First-principles data

| Crystal | Symmetry | Case | Functional | Result |
|---|---|---|---|---|
| hafnium germanate | Cmmm | -3.6% biaxial strain in the (100) plane | HSE06 | calculated direct gap Eg,dir 3.557 eV; median photon energy hν for optical transitions 12.62 eV; E(ε) − E(0) 54.23 meV atom⁻¹; mean in-plane stress (negative in compression) -23.88 GPa |
| TlHgF3 | Pm-3m | - | MS1 | optical absorption threshold at 10 per micron 3.744 eV; spectral reflectance at 589 nm 11.07 %; index of refraction at 589 nm 1.997; extinction coefficient at 589 nm 0.000; index of refraction at 193 nm 1.955; extinction coefficient at 193 nm 0.505 |